Computed values

rhombohedral In3GaTeSe3 (R3m), Si_Ga, substituted fraction x = 1/4 by LDA (remark: doubtful) → total spin magnetic moment of the cell 0.368 μB, maximum spin magnetic moment on a single atom 0.095 μB
rhombohedral Y4RuCu2Zn(11-20) surface (R-3m), film thickness 9.7 Å by GGA-PBEsol → density of states within about 0.2 eV of the Fermi energy 0.794 states/eV per atom
trigonal KCdSbCl6 (P312) by GGA-PBEsol → formation energy -1.25 eV atom⁻¹
hexagonal LaPtAs (P6_3/mmc), V_La[0], simulation box of 24 atoms by r²SCAN → avg. 1NN radial relaxation around the defect (+ outward, − inward) -0.022 Å, largest atomic shift in the host crystal 0.073 Å
tetragonal BaPdAlSi2 (I-4m2) by r2SCAN+rVV10 → density of states within about 0.2 eV of the Fermi energy 0.276 states/eV per atom
tetragonal Hf2NbC3(001) surface (I4/mmm), film thickness 6.8 Å by MVS (remark: doubtful) → work function 3.43 eV
GeSnO4 (I41md) by GGA-PBEsol → volume per atom 10.8 Å³/atom
hexagonal ZnMoN2 (P6_3/mmc) by r2SCAN+rVV10 → orientationally averaged effective hole mass (harmonic average) 0.800 m0